crystal	symmetry	method	result
Sr4NiTaO8	Cmmm	r2SCAN+U	mean Bader basin volume (Sr) 16.5 Å³; mean Bader basin volume (Ni) 7.4 Å³; mean Bader basin volume (Ta) 8.6 Å³; mean Bader basin volume (O) 13.9 Å³
La11V4O26	P-1	r2SCAN+U	mean Bader basin volume (La) 19.1 Å³; mean Bader basin volume (V) 8.0 Å³; mean Bader basin volume (O) 16.0 Å³
La2Pt2Zn3	C2/m	r2SCAN meta-GGA	mean Bader basin volume (La) 22.3 Å³; mean Bader basin volume (Pt) 25.1 Å³; mean Bader basin volume (Zn) 16.8 Å³
Ce2Co3Si5	Ibam	r2SCAN meta-GGA	mean Bader basin volume (Ce) 18.1 Å³; mean Bader basin volume (Co) 13.8 Å³; mean Bader basin volume (Si) 14.7 Å³
FePSe	Pmn21	r2SCAN meta-GGA	mean Bader basin volume (Fe) 10.1 Å³; mean Bader basin volume (P) 16.1 Å³; mean Bader basin volume (Se) 18.6 Å³
GdY3(PO4)4	Cm	r2SCAN meta-GGA	mean Bader basin volume (Gd) 13.5 Å³; mean Bader basin volume (Y) 11.8 Å³; mean Bader basin volume (P) 2.7 Å³; mean Bader basin volume (O) 14.4 Å³
Cs3ThI7	Cm	r2SCAN+rVV10	mean Bader basin volume (Cs) 40.6 Å³; mean Bader basin volume (Th) 23.2 Å³; mean Bader basin volume (I) 53.9 Å³
Y2InN	R-3m	r2SCAN meta-GGA	mean Bader basin volume (Y) 15.9 Å³; mean Bader basin volume (In) 36.0 Å³; mean Bader basin volume (N) 16.7 Å³